Br<sub>6</sub>CuNp (space group C2) by r2SCAN+rVV10 -> electron mass (at 3° from c) 4.1 m_e, electron mass (along b) 19 m_e, electron mass (at 3° from the normal to the bc plane) 30 m_e